Calculated properties

V₈Mo₄Cr (space group No. 12) by PBEsol -> B_0 228 GPa
GdSeO₃Cl(010) (space group No. 62), film 3.5 angstroms in thickness by PBEsol -> mean nearest-neighbour (NN) spacing 1.974 Å, slab thickness d between the centres of the outermost atoms 2.569 Å, shortest interatomic distance d_min 1.713 Å
chalcopyrite AgInS2 (space group I-42d), Rh substituting for Ag, 25% Rh by r2SCAN -> computed E_LUMO − E_HOMO 0.000 eV
CdGe₂O₅ (space group No. 2), Bi-on-Cd substitution, on 1 of 4 sublattice sites by HSE06 (remark: doubtful: it includes the strain energy of another functional's geometry) -> energy of substitution 2.40 eV
K₃ReC₄N₄O₂ (space group No. 2), neutral vacancy on the C sublattice (site 2 of 2), 28 atoms/cell by HSE06 -> computed max. energy gap near E_F 3.838 eV, computed E_LUMO − E_HOMO 3.838 eV
Cs₂TiF₄Cl₂ (space group No. 12) by LDA (remark: doubtful) -> m_e* 8.17 m_e
Hf₂ZrIn₃, slab model of the (010) surface, ~13 Å thick ({110} of the parent tetragonal lattice), outermost In replaced by Sn by HSEsol+SOC -> computed energy band gap 0.00 eV
Si3Ge2Sn (space group Pm), neutral Sn-on-Si antisite (site 3 of 6), 24-atom cell, from the pure elements by HSE06 (remark: doubtful: it includes the strain energy of another functional's geometry) -> E_f 0.24 eV
WMoIrAg (space group Pmma), (001) surface, 9.8 Å film by r²SCAN+SOC -> N(E) within ~0.2 eV of E_F 0.927 states/eV per atom
Na₃LuCl₆ (space group No. 146), neutral vacancy on the Cl sublattice (site 1 of 2), 30 atoms/cell by r2SCAN -> avg. 1NN radial relaxation around the defect (+ outward, − inward) -0.060 Å, largest host-atom relaxation distance 0.206 Å
La2Cu6P3 (space group P-62m), (10-10) surface, 12.4 Å film by PBEsol -> E_vac − E_F 2.83 eV
Cs₂MgFeH₆ (space group No. 164) by HSE06 -> VRH shear modulus G 13.20 GPa, VRH-averaged elastic modulus E 33.00 GPa, elastic tensor component C11 36.09 GPa, elastic tensor component C12 14.96 GPa, elastic tensor component C13 -0.10 GPa, elastic tensor component C33 109.0 GPa
dhcp FeH (space group P63/mmc) by r²SCAN+rVV10 -> magnetic moment 1.28 μ_B/atom; vs experiment: FeH (ε' (double hcp), P63/mmc): saturation moment per atom 1.1 μB (0 K, approximate, x about 1)
Y₂NO (space group No. 166) by r²SCAN+D3(BJ) -> N(E) within ~0.2 eV of E_F 0.243 states/eV per atom, average Fermi velocity 7.927 10⁵ m/s
Ti₂Pd₂InGa (space group No. 187), Mn-on-Ti substitution, on 1 of 12 sublattice sites by r2SCAN -> lattice constant a 4.502 Å, cell length c 5.590 Å, average distance from the dopant site to its 14 nearest neighbors 2.938 Å, change in average atomic volume 0.934 %
HfNb₂Mo(110) (space group No. 123), film 9.1 angstroms in thickness by TM -> E_vac − E_F 4.43 eV